{"compound": "P-for-Sc substitution at the Al3Sc(111)‖w-AlN(000-1) (N-terminated) coincidence interface", "system": "solute on the most compressed Sc site, one per 1.16 nm², 4:13 cell match, 13.9° rotation, AlN strain 3.2% and 3.2%", "method": "r2SCAN meta-GGA", "remark": "not checked against measurements; an idealized interface, with no sites tried inside the AlN; the solute relaxes over 1 Å off that site", "energy of the segregated solute minus that of the solute on a substitutional site in bulk Al3Sc [eV]": -1.14}
{"compound": "Ru substitution for Al at the coincidence-lattice interface between Al3Sc(111) and O-terminated α-quartz SiO2(0001)", "system": "solute on an Al site, 3.0 Å from the interface, 0.87 nm²/solute, 3:4 matched surface cells, rotated 30°, SiO2 strained by 1.7%/1.7%", "method": "r2SCAN meta-GGA", "remark": "not checked against measurements; an idealized interface, with no sites tried inside the SiO2; the partner has distorted; a lower structure may exist", "energy of the segregated solute minus that of the solute on a substitutional site in bulk Al3Sc [eV]": -0.04}